Calculated properties

crystal	space group	system	method	ionization energy [eV]	observed
La2Ti3O9	C2/m	(31-1) surface, ending in La2O3 over Ti3O6, from the bulk band edges	HSE06 hybrid DFT	5.44	-
BaP₁₀(110) surface	Cmc2₁	P-terminated, with P and P beneath, from the bulk band edges	r2SCAN meta-GGA	5.17	-
cinnabar mercuric telluride(101̄2) surface	-	Te-terminated, with Hg₃Te beneath, from the bulk band edges	HSE06 hybrid DFT	5.18	HgTe (F-43m): ionisation energy 5.5 eV (photoelectric threshold)
Y₃CuSiS₇(101̄0) surface	P6₃	S-terminated, with S and Y beneath, from the bulk band edges	HSE06 hybrid DFT	6.32	-